We ran r²SCAN+rVV10 on tantalum triselenide in No. 59 and found that its bare Drude plasma energy is 3.38 eV, its smallest eigenvalue of the unscreened plasma frequency tensor is 0.79 eV, its lowest plasmon frequency is 20.65 eV, its solar absorptance of an opaque sample is 61 %, its fraction of daylight transmitted by a 10-nm-thick film is 41 % and its hyperbolic bandwidth is 0.64 eV. When Y2MgSn9 in P4/mmm is calculated with r2SCAN, the bare Drude plasma energy is 5.34 eV, the lowest plasmon frequency is 13.66 eV, the −ε′/ε″ (633 nm) is 1.2, the solar absorptance of an opaque sample is 20 %, the fraction of daylight transmitted by a 10-nm-thick film is 15 % and the hyperbolic bandwidth is 0.00 eV. When Hf3Cu2In3 in No. 189 is calculated with r2SCAN, the bare Drude plasma energy is 2.63 eV, the smallest eigenvalue of the unscreened plasma frequency tensor is 2.40 eV, the lowest plasmon frequency is 13.93 eV, the solar absorptance of an opaque sample is 44 %, the fraction of daylight transmitted by a 10-nm-thick film is 22 % and the hyperbolic bandwidth is 0.00 eV. We ran r2SCAN on La5ScAg6 in Immm and found that its bare Drude plasma energy is 3.27 eV, its smallest eigenvalue of the unscreened plasma frequency tensor is 3.20 eV, its lowest plasmon frequency is 10.77 eV, its −ε′/ε″ (633 nm) is 0.34, its solar absorptance of an opaque sample is 40 % and its fraction of daylight transmitted by a 10-nm-thick film is 36 %.